First-principles data

Task: estimate the r²SCAN with spin–orbit coupling result for rhombohedral CrCl3.
Answer: Cr orbital magnetic moment (spin quantization axis along c) -0.015 μ_B

Q: What does r²SCAN with spin–orbit coupling give for FeRhGa2 (P4/mmm)?
A: The Fe orbital magnetic moment (spin quantization axis along c) is 0.052 μ_B, the μ_orb of Fe (spins ∥ a) is 0.049 μ_B and the μ_orb of Rh (spins ∥ a) is 0.019 μ_B.